DFT (PBEsol) gives Cu3Ag (P4/mmm, No. 123) (remark: doubtful) a mean Fermi velocity of 9.039 10⁵ m/s.